Computed values

HSE06 ΔSCF on r2SCAN+rVV10 geometries predicts that a surface Zn atom (bonded to 3 O, and to N of the adsorbate; 1.2 Å below the adsorbate-free surface's top heavy atom) beside the adsorbed product of the step O-SnMe(NMe2)2* + H2O → O-SnMe(NMe2)(OH)* + HNMe2 (earlier: SnMe(NMe2)3 binds at O-H and loses NMe2 as HNMe2) on hydroxylated wurtzite ZnO(0001), with 5.6 bridging OH per nm² (coverage 0.92 per nm²) (remark: its lab check passed, but had no case like this; the slab has an unscreened polarization field; the slab's own field lowers the top's lines by roughly 0.2 eV against the substrate's; its calibration, in a metal, may not carry over; the product may have lower forms) has a Zn 2p3/2 core ionization energy (relative to the vacuum level of the surface with no adsorbate, calibrated using one experimental peak) of 1024.35 eV.